Relaxed structures from a DFT study of a vacancy of W next to interstitial H in WS2 (P63/mmc); 2H polytype, at the measured lattice

They can include metastable forms, forms that only their symmetry keeps from distorting, and reference structures, such as a clean host or a free molecule. Many lattices were held, and may come from another functional. Learned potentials proposed many of the starting structures, and made any amorphous part.

A supercell with the defect (1 H, 48 S and 23 W atoms, charge -2, net moment 1 μB), relaxed in r2SCAN:
72
Lattice="-9.459 5.4612 0 -9.459 -5.4612 0 3.153 0 12.323" pbc="T T T"
S -7.878 -4.558 1.504
S -12.605 -1.823 1.5
S -9.459 -1.822 1.498
S -6.298 -1.824 1.502
S -3.147 -1.824 1.501
S -14.181 0.905 1.502
S -11.03 0.91 1.499
S -7.878 0.911 1.501
S -4.724 0.909 1.505
S -1.573 0.902 1.503
S -9.453 3.635 1.503
S -6.301 3.636 1.506
W -9.454 -3.648 3.066
W -6.3 -3.649 3.067
W -14.183 -0.916 3.071
W -11.033 -0.909 3.067
W -7.877 -0.912 3.064
W -4.719 -0.911 3.069
W -1.57 -0.918 3.072
W -12.606 1.817 3.068
W -9.454 1.817 3.071
W -6.3 1.815 3.073
W -3.148 1.816 3.071
W -7.877 4.543 3.072
S -7.878 -4.556 4.636
S -12.607 -1.823 4.636
S -9.46 -1.825 4.623
S -6.296 -1.825 4.624
S -3.147 -1.824 4.638
S -14.183 0.906 4.635
S -11.031 0.91 4.639
S -7.879 0.906 4.638
S -4.724 0.909 4.642
S -1.57 0.906 4.635
S -9.454 3.634 4.643
S -6.3 3.635 4.642
H -7.881 -1.782 6.674
S -9.449 -3.669 7.682
S -6.318 -3.666 7.687
S -14.148 -0.881 7.686
S -11.012 -0.882 7.694
S -7.883 -0.871 7.674
S -4.745 -0.886 7.684
S -1.616 -0.882 7.69
S -12.637 1.844 7.692
S -3.132 1.846 7.69
S -9.517 1.852 7.735
S -6.256 1.85 7.73
S -7.883 4.463 7.74
W -9.46 -1.849 9.25
W -6.297 -1.835 9.245
W -7.886 -4.58 9.255
W -12.583 -1.788 9.255
W -3.186 -1.79 9.255
W -14.2 0.929 9.255
W -11.066 0.935 9.258
W -4.706 0.923 9.252
W -1.571 0.934 9.254
W -9.564 3.614 9.268
W -6.201 3.61 9.264
S -7.888 -0.779 10.621
S -9.444 -3.652 10.823
S -6.325 -3.645 10.817
S -14.141 -0.873 10.829
S -11.001 -0.887 10.816
S -4.761 -0.887 10.818
S -1.626 -0.869 10.826
S -12.641 1.848 10.82
S -3.133 1.847 10.817
S -9.537 1.874 10.819
S -6.246 1.863 10.805
S -7.882 4.475 10.785

A supercell with the defect (1 H, 48 S and 23 W atoms, charge -2, net moment 1 μB), relaxed in HSE06:
72
Lattice="-9.459 5.4612 0 -9.459 -5.4612 0 3.153 0 12.323" pbc="T T T"
S -7.878 -4.559 1.514
S -12.606 -1.824 1.512
S -9.459 -1.823 1.51
S -6.298 -1.824 1.513
S -3.147 -1.825 1.512
S -14.182 0.905 1.512
S -11.03 0.91 1.51
S -7.878 0.91 1.513
S -4.724 0.909 1.516
S -1.573 0.902 1.514
S -9.453 3.634 1.514
S -6.301 3.635 1.517
W -9.454 -3.648 3.065
W -6.3 -3.649 3.066
W -14.183 -0.916 3.069
W -11.033 -0.91 3.066
W -7.877 -0.912 3.063
W -4.719 -0.912 3.068
W -1.57 -0.918 3.07
W -12.606 1.816 3.067
W -9.454 1.816 3.07
W -6.3 1.815 3.072
W -3.148 1.816 3.07
W -7.877 4.543 3.071
S -7.878 -4.557 4.622
S -12.607 -1.823 4.623
S -9.459 -1.825 4.611
S -6.296 -1.826 4.612
S -3.147 -1.825 4.624
S -14.183 0.906 4.621
S -11.031 0.909 4.625
S -7.879 0.906 4.625
S -4.724 0.908 4.627
S -1.57 0.905 4.621
S -9.454 3.634 4.628
S -6.3 3.635 4.628
H -7.881 -1.77 6.685
S -9.447 -3.671 7.695
S -6.319 -3.668 7.699
S -14.142 -0.879 7.698
S -11.012 -0.882 7.708
S -7.882 -0.876 7.697
S -4.743 -0.887 7.697
S -1.621 -0.879 7.703
S -12.641 1.845 7.705
S -3.128 1.847 7.703
S -9.53 1.859 7.745
S -6.242 1.858 7.739
S -7.883 4.457 7.754
W -6.294 -1.838 9.245
W -7.885 -4.583 9.256
W -9.461 -1.854 9.252
W -12.581 -1.788 9.257
W -3.187 -1.79 9.257
W -14.201 0.929 9.256
W -11.073 0.933 9.261
W -4.699 0.92 9.253
W -1.57 0.934 9.255
W -9.571 3.616 9.269
W -6.192 3.612 9.264
S -7.89 -0.783 10.606
S -9.443 -3.656 10.813
S -6.325 -3.648 10.807
S -14.137 -0.872 10.819
S -11.001 -0.888 10.806
S -4.761 -0.887 10.808
S -1.63 -0.867 10.816
S -12.645 1.849 10.811
S -3.129 1.847 10.807
S -9.549 1.879 10.809
S -6.236 1.867 10.791
S -7.881 4.469 10.771

A supercell with the defect (1 H, 48 S and 23 W atoms, charge -2, net moment 1 μB), relaxed in PBEsol:
72
Lattice="-9.459 5.4612 0 -9.459 -5.4612 0 3.153 0 12.323" pbc="T T T"
S -7.877 -4.562 1.499
S -12.603 -1.827 1.498
S -9.458 -1.826 1.496
S -6.297 -1.827 1.497
S -3.147 -1.829 1.496
S -14.179 0.902 1.497
S -11.03 0.906 1.497
S -7.878 0.908 1.495
S -4.722 0.905 1.501
S -1.573 0.899 1.499
S -9.452 3.63 1.497
S -6.3 3.632 1.501
W -9.452 -3.652 3.064
W -6.299 -3.653 3.064
W -14.182 -0.92 3.068
W -11.031 -0.914 3.066
W -7.875 -0.916 3.061
W -4.718 -0.915 3.066
W -1.569 -0.922 3.069
W -12.605 1.813 3.066
W -9.453 1.813 3.068
W -6.298 1.811 3.069
W -3.147 1.812 3.069
W -7.876 4.539 3.068
S -7.877 -4.561 4.633
S -12.606 -1.827 4.635
S -9.456 -1.829 4.623
S -6.296 -1.83 4.623
S -3.146 -1.828 4.637
S -14.182 0.902 4.633
S -11.029 0.907 4.638
S -7.877 0.902 4.634
S -4.724 0.906 4.64
S -1.569 0.901 4.633
S -9.453 3.63 4.64
S -6.299 3.63 4.64
H -7.883 -1.789 6.66
S -9.451 -3.665 7.684
S -6.321 -3.663 7.688
S -14.15 -0.878 7.69
S -11.019 -0.878 7.694
S -7.886 -0.869 7.684
S -4.746 -0.88 7.687
S -1.617 -0.879 7.694
S -12.639 1.849 7.694
S -9.516 1.851 7.745
S -6.256 1.852 7.738
S -3.132 1.852 7.692
S -7.886 4.468 7.744
W -9.467 -1.844 9.249
W -6.299 -1.835 9.246
W -7.888 -4.576 9.259
W -12.585 -1.784 9.259
W -3.188 -1.786 9.259
W -14.202 0.934 9.259
W -11.072 0.937 9.261
W -4.702 0.931 9.256
W -1.573 0.939 9.258
W -9.562 3.622 9.274
W -6.207 3.621 9.27
S -7.887 -0.751 10.6
S -9.446 -3.645 10.825
S -6.326 -3.641 10.821
S -14.142 -0.867 10.834
S -11.003 -0.883 10.82
S -4.764 -0.881 10.821
S -1.628 -0.865 10.832
S -12.642 1.853 10.825
S -9.541 1.874 10.823
S -6.241 1.868 10.812
S -3.133 1.853 10.823
S -7.884 4.481 10.791

A supercell with the defect (1 H, 48 S and 23 W atoms, charge -2, net moment 1 μB), relaxed in RPBE:
72
Lattice="-9.459 5.4612 0 -9.459 -5.4612 0 3.153 0 12.323" pbc="T T T"
S -7.878 -4.561 1.487
S -12.605 -1.826 1.484
S -9.459 -1.825 1.481
S -6.298 -1.826 1.485
S -3.147 -1.828 1.483
S -14.18 0.903 1.485
S -11.03 0.907 1.483
S -7.879 0.909 1.483
S -4.724 0.906 1.488
S -1.573 0.899 1.486
S -9.452 3.631 1.485
S -6.301 3.633 1.489
W -9.453 -3.651 3.066
W -6.299 -3.652 3.067
W -14.182 -0.919 3.072
W -11.032 -0.913 3.067
W -7.877 -0.915 3.064
W -4.718 -0.914 3.069
W -1.569 -0.921 3.072
W -12.605 1.814 3.069
W -9.454 1.814 3.072
W -6.3 1.812 3.073
W -3.148 1.813 3.072
W -7.877 4.54 3.073
S -9.46 -1.828 4.64
S -6.295 -1.829 4.641
S -7.878 -4.56 4.653
S -12.607 -1.825 4.654
S -3.147 -1.827 4.656
S -14.183 0.903 4.653
S -11.03 0.907 4.657
S -7.878 0.903 4.655
S -4.725 0.907 4.66
S -1.57 0.902 4.652
S -9.454 3.63 4.661
S -6.3 3.631 4.66
H -7.882 -1.767 6.668
S -9.45 -3.662 7.665
S -6.319 -3.659 7.67
S -14.153 -0.88 7.669
S -11.017 -0.883 7.674
S -4.743 -0.886 7.666
S -1.613 -0.881 7.673
S -7.884 -0.848 7.674
S -12.635 1.845 7.674
S -9.509 1.847 7.723
S -6.263 1.847 7.717
S -3.135 1.847 7.672
S -7.884 4.47 7.721
W -6.298 -1.829 9.246
W -7.887 -4.574 9.255
W -12.587 -1.787 9.255
W -9.464 -1.841 9.25
W -3.184 -1.789 9.255
W -14.201 0.933 9.255
W -11.065 0.932 9.257
W -4.708 0.923 9.251
W -1.572 0.938 9.254
W -9.557 3.617 9.268
W -6.209 3.614 9.264
S -7.887 -0.756 10.63
S -9.445 -3.645 10.84
S -6.325 -3.64 10.835
S -14.146 -0.872 10.845
S -11.005 -0.887 10.834
S -4.759 -0.885 10.836
S -1.622 -0.869 10.843
S -12.637 1.849 10.837
S -3.137 1.849 10.834
S -9.528 1.868 10.829
S -6.254 1.86 10.816
S -7.882 4.482 10.803
